We ran r2SCAN on an In atom (neighbours O at 2.12, 2.15, 2.26 and 2.28 Å; H at 1.72 Å; nearest metal Zn at 3.24 Å; 1.72 Å from the defect) at interstitial H (charge -1; as H on metal; nearest metals In at 1.7 Å, Ga at 2.9 Å, In at 2.9 Å, Ga at 3.4 Å and Ga at 3.5 Å) in low-density a-InGaZnO4 (ρ = 5.53 g/cm³) (remark: such values missed their lab check, which had only other elements; a learned potential made the glass; usually not the lowest form at this charge; includes a lasting rearrangement of the glass) and found that its ¹¹⁵In NQCC (C_Q) is -508 MHz and its asymmetry η_Q of the quadrupole coupling tensor is 0.69.